First-principles data

| compound | space group | functional | result |
|---|---|---|---|
| monoclinic GeNi₆Rh | C2/m | r2SCAN + spin-orbit coupling | magnetocrystalline anisotropy constant 0.49 MJ/m³; magnetocrystalline anisotropy (MCA) 0.039 meV per magnetic atom; magnetocrystalline anisotropy field μ₀H_A 2.5 T; magnetic hardness parameter κ 1.62; theoretical limit of the magnetic energy product (BH)_max 46 kJ/m³ |
| tetragonal Ge₄Mn₄YZr | P4/mmm | r2SCAN + spin-orbit coupling | magnetocrystalline anisotropy constant 0.42 MJ/m³; magnetocrystalline anisotropy (MCA) 0.11 meV per magnetic atom |
| orthorhombic CoCuHfZr | Amm2 | r2SCAN + spin-orbit coupling | magnetocrystalline anisotropy constant 0.31 MJ/m³; magnetocrystalline anisotropy (MCA) 0.13 meV per magnetic atom |
| FeCo6 | R-3 | r2SCAN + spin-orbit coupling | magnetocrystalline anisotropy constant 0.072 MJ/m³; magnetocrystalline anisotropy (MCA) 0.0050 meV per magnetic atom; magnetocrystalline anisotropy field μ₀H_A 0.084 T; magnetic hardness parameter κ 0.14; theoretical limit of the magnetic energy product (BH)_max 139 kJ/m³ |
| tetragonal Co₂GeZn | P4/mmm | r2SCAN + spin-orbit coupling | magnetocrystalline anisotropy constant 0.088 MJ/m³; magnetocrystalline anisotropy (MCA) 0.013 meV per magnetic atom |
| orthorhombic CoFe₂P₂Rh | Pmc2₁ | r2SCAN + spin-orbit coupling | magnetocrystalline anisotropy constant 0.26 MJ/m³; magnetocrystalline anisotropy (MCA) 0.055 meV per magnetic atom; magnetocrystalline anisotropy field μ₀H_A 0.98 T; magnetic hardness parameter κ 0.87; theoretical limit of the magnetic energy product (BH)_max 85 kJ/m³ |
| rhombohedral AlCrFeMn | R3m | r2SCAN + spin-orbit coupling | magnetocrystalline anisotropy constant 0.26 MJ/m³; magnetocrystalline anisotropy (MCA) 0.028 meV per magnetic atom |
| tetragonal Co₃La₂NiP₄ | P4̄m2 | r2SCAN + spin-orbit coupling | magnetocrystalline anisotropy constant -0.14 MJ/m³; magnetocrystalline anisotropy (MCA) -0.13 meV per magnetic atom |
| tetragonal Co₂Ga₂Mn₂NiPt | P4̄m2 | r2SCAN + spin-orbit coupling | magnetocrystalline anisotropy constant -0.12 MJ/m³; magnetocrystalline anisotropy (MCA) -0.014 meV per magnetic atom |
| Ca2NiRh4As3 | P-4m2 | r2SCAN + spin-orbit coupling | magnetocrystalline anisotropy constant -0.27 MJ/m³; magnetocrystalline anisotropy (MCA) -0.29 meV per magnetic atom |
| YFeBC | P4/nmm | r2SCAN + spin-orbit coupling | magnetocrystalline anisotropy constant -1.06 MJ/m³; magnetocrystalline anisotropy (MCA) -0.33 meV per magnetic atom |
| tetragonal MnScSi | P4/nmm | r2SCAN + spin-orbit coupling | magnetocrystalline anisotropy constant 0.087 MJ/m³; magnetocrystalline anisotropy (MCA) 0.027 meV per magnetic atom |